Computed values

| compound | space group | functional | compression modulus [GPa] |
|---|---|---|---|
| Hf2PtSi2 | Immm | SevenNet-0 (machine-learned potential) | 182 |
| Sr2CaO3 | P-3m1, #164 | LDA | 110 |
| Ga3AlP3N | R3m, #160 | PET-OMat-S (machine-learned potential) | 87 |
| KAg3TiSe4 | P-43m | PET-OMat-S (machine-learned potential) | 29 |
| In4Ni4BiSb3 | P-43m, #215 | PBEsol | 92 |
| Li2AcAlTeSe2S | P1, #1 | MACE-MPA-0 (machine-learned potential) | 39 |
| Na2BiInS4 | P2/m | SevenNet-0 (machine-learned potential) | 43 |
| Ba2AgN | R3m | PET-OMat-S (machine-learned potential) | 29 |
| Pb3Hg2SeTe4 | R-3m | PBEsol | 51 |
| Hf3Se5Te | P3m1, #156 | rVV10 | 34 |
| SrZnC2O6 | R-3, #148 | BEEF-vdW | 80 |
| CaZn3SeTeS2 | Pmm2 | PBEsol | 56 |
| Y6Al2O | Fm-3m, #225 | SevenNet-l3i5 (machine-learned potential) | 57 |
| MgLaGa2 | P4/mmm | MACE-MPA-0 (machine-learned potential) | 50 |
| Ti3Mo | Cmcm, #63 | PET-OMAD-S (machine-learned potential) | 123 |
| SrPtGa3 | I4mm, #107 | PBEsol | 78 |